{"formula": "hexagonal BN", "case": "Si–vacancy complex (Si_B–Va_N), at the measured lattice, charge +1, spin 1/2, about C2 symmetry, nucleus: B with 3 N at 1.42 to 1.45 Å, 2.48 Å from the atom with the most spin, mean of 2 alike", "xc": "DFT-HSE06", "nuclear quadrupole coupling constant of ¹¹B [MHz]": 3.81, "EFG asymmetry parameter η": 0.16, "site spin magnetisation (Voronoi-cell integration) [electrons]": 0.005, "net s-electron spin within the atom's projector augmented-wave sphere [electrons]": 0.002, "p-orbital spin population in the atom's PAW sphere [electrons]": 0.003}
{"formula": "4H-SiC", "case": "B–Mg complex (B_Si–Mg_Si), 4H polytype, charge 0, spin 3/2, on the quasi-cubic site of Si and the quasi-cubic site of Si, about C1 symmetry, nucleus: B with 4 C at 1.67 to 1.77 Å, part of the defect, 1.67 Å from the atom with the most spin", "xc": "DFT-HSE06", "remark": "the ground state is unsure; the sign means little, as η is near 1", "nuclear quadrupole coupling constant of ¹¹B [MHz]": 0.39, "EFG asymmetry parameter η": 0.97}